PBEsol predicts that the (100) surface of NbMo5 (P2/m) (8.3 Å film) has a density of states N(E) averaged over approximately E$_{F}$ ± 0.2 eV of 0.852 states/eV per atom. PBE gives the (100) surface of CuS2 (Pnnm) (11.8 Å film) a density of states N(E) averaged over approximately E$_{F}$ ± 0.2 eV of 0.457 states/eV per atom. PBEsol predicts that the (11$\bar{2}$0) facet of BaSi$_{2}$ (P6/mmm) (6.2 Å slab) has a density of states N(E) averaged over approximately E$_{F}$ ± 0.2 eV of 0.471 states/eV per atom. PBEsol predicts that a thin film exposing the (0001) face of AuAg$_{3}$ (slab thickness of about 7 Å) (remark: doubtful) has a density of states N(E) averaged over approximately E$_{F}$ ± 0.2 eV of 0.481 states/eV per atom. PBEsol+D3 gives a thin film exposing the (111) face of In (slab thickness of about 10 Å) (remark: doubtful) a density of states N(E) averaged over approximately E$_{F}$ ± 0.2 eV of 0.374 states/eV per atom. PBEsol predicts that a thin film exposing the (111) face of Au (≈7 Å thick, Au → Pt substitution at the outermost Au sites) has a density of states N(E) averaged over approximately E$_{F}$ ± 0.2 eV of 1.533 states/eV per atom. AM05 gives RhGe (Pnma) a density of states N(E) averaged over approximately E$_{F}$ ± 0.2 eV of 0.473 states/eV per atom. r²SCAN gives the (001) surface of YbSi (Cmcm) (5.8 Å film) (remark: doubtful: two programs disagree under PBEsol) a density of states N(E) averaged over approximately E$_{F}$ ± 0.2 eV of 1.051 states/eV per atom. LDA predicts that NbSSe (P6$_{3}$mc) has a density of states N(E) averaged over approximately E$_{F}$ ± 0.2 eV of 0.912 states/eV per atom. r²SCAN predicts that the (100) facet of WGeSi (Cmmm) (9.2 Å slab) (remark: doubtful) has a density of states N(E) averaged over approximately E$_{F}$ ± 0.2 eV of 0.475 states/eV per atom. LDA predicts that a thin film exposing the (10$\bar{1}$0) face of PtTe$_{2}$ (≈14 Å thick, Te → Se substitution at the outermost Te sites) has a density of states N(E) averaged over approximately E$_{F}$ ± 0.2 eV of 0.412 states/eV per atom. LDA predicts that a (001) film of FeCo3 (about 8 Å thick ({111} on the underlying cubic axes)) has a density of states N(E) averaged over approximately E$_{F}$ ± 0.2 eV of 1.165 states/eV per atom, a spin polarization near the Fermi level of -54.40 % and a largest single-site spin moment (m$_{max}$) of 2.507 μB. RPBE predicts that a thin film exposing the (111) face of MgAg$_{3}$ (≈9 Å thick, Ag → Cd substitution at the outermost Ag sites) (remark: doubtful) has a density of states N(E) averaged over approximately E$_{F}$ ± 0.2 eV of 0.377 states/eV per atom. PBEsol gives a thin film exposing the (11$\bar{2}$0) face of CaAl$_{2}$Si$_{2}$ (≈8 Å thick, Ca → Y substitution at the outermost Ca sites) a density of states N(E) averaged over approximately E$_{F}$ ± 0.2 eV of 0.448 states/eV per atom. PBE predicts that ScGe (Cmcm) has a density of states N(E) averaged over approximately E$_{F}$ ± 0.2 eV of 0.516 states/eV per atom and a mean Fermi velocity ⟨v$_{F}$⟩ of 4.411 10⁵ m/s. PBE predicts that the (010) facet of PtNiGe$_{2}$ (P2$_{1}$/c) (11.9 Å slab) has a density of states N(E) averaged over approximately E$_{F}$ ± 0.2 eV of 0.352 states/eV per atom.